Ca4Cu in Cc by DFT-HSE06 => density of states within about 0.4 eV of the Fermi energy 0.744 states/eV per atom
MgSnSi₂O₆ in R3, rhombohedral, 2D form, 2L by HSE06+D3 => cleaving energy 0.3 J/m2